DFT-r2SCAN run on Li segregated at the Σ5 (310)[001] symmetric tilt grain boundary in fcc Cu, one impurity atom per 0.81 nm² (remark: not checked against measurements) finished: free surface segregation energy E_seg (bulk Cu substitutional reference, as-cleaved solute site, exothermic negative) = -0.65 eV